Computed values

Formula & Space group & Case & Method & Remark & net μ$_{spin}$ per cell [Bohr magnetons] & Largest local spin magnetic moment μ$_{spin}$ [Bohr magnetons] \\
\hline
KNaTiF$_6$ & F$\bar{4}$3m, cubic & Ba$_{\mathrm{K}}$ defect, 1 out of 4 & DFT (PBE) & - & 1 & 0.183 \\
ZrSi$_5$N$_8$ & I$\bar{4}$, tetragonal & V$_{\mathrm{N}}^{×}$ defect (next to 3 Si), simulation box of 28 atoms & DFT (PBE) & - & 1 & 0.076 \\
Li$_2$Se & Immm, orthorhombic & Zn$_{\mathrm{Li}}$ defect, doped with 12.5% zinc and biaxially strained by +0.5% in the (110) plane & DFT (PBE) & doubtful: the moment doesn't fit the electron count, so bands are partly filled on this k-mesh & 0.750 & 0.194 \\
LiCNS & P6$_3$mc, hexagonal & O$_{\mathrm{N}}$ defect, dopant: O, 25% & PBE+D3(BJ) & - & 1 & 0.299 \\
Al7P2As2Sb3 & Cm & Se substituting for As (site 1 of 2), 1 in 6 & DFT (PBEsol) & doubtful & 0.257 & 0.004 \\
Ga2TeSe & P-6m2 & Bi substituting for Te, 1 in 8 & PBE+D3(BJ) & doubtful & 0.446 & 0.074 \\
CaCl2-type TiO$_2$ & - & H$_{\mathrm{O}}$ defect, doped with 12.5% hydrogen and biaxially strained by -1.5% in the (100) plane & DFT (PBE) & - & 0.966 & 0.267 \\
Cu$_2$ScAlO$_4$ & P2/m, monoclinic & V$_{\mathrm{Al}}^{×}$ defect, simulation box of 32 atoms & vdW-DF-C09 & doubtful & 0.093 & 0.045 \\
beta-InSe & P6$_3$/mmc, hexagonal & P$_{\mathrm{Se}}$ defect, 1 out of 16 & optB88-vdW & doubtful: the moment doesn't fit the electron count, so bands are partly filled on this k-mesh & 0.555 & 0.119 \\
Mo4SeTe7 & P3m1 & neutral Mo-on-Te antisite (site 5 of 7), 36-atom cell & HSE06 hybrid DFT & doubtful & 0.500 & 0.236 \\
HfSnPtSe6 & P3m1 & Ti substituting for Sn, 1 in 4 & DFT (PBEsol) & - & 0.001 & 0.000 \\
cubic Mo$_4$GaSe$_8$ & - & Mo$_{\mathrm{Se}}^{×}$ defect (4-fold site), simulation box of 26 atoms & DFT (PBEsol) & - & 0.003 & 0.001 \\
WSeS & P$\bar{6}$m2, hexagonal & Cl$_{\mathrm{Se}}$ defect (site 1 of 2), dopant: Cl, 25% & DFT-LDA & doubtful & 0.000 & 0.000 \\
CsRbNi2Cl6 & P-6m2 & neutral Cl vacancy (site 1 of 2), 30-atom cell & DFT (PBEsol) & - & 11 & 1.430 \\
SrPbTi$_2$O$_6$ & Pmm2, orthorhombic & N$_{\mathrm{O}}$ defect (site 4 of 4), dopant: N, 16.7% & rSCAN & - & 1 & 0.291 \\
Ni2ZrTiO6 & R3 & Sb substituting for Ni (site 1 of 2), 1 in 8 & DFT (PBE) & - & 13 & 1.522 \\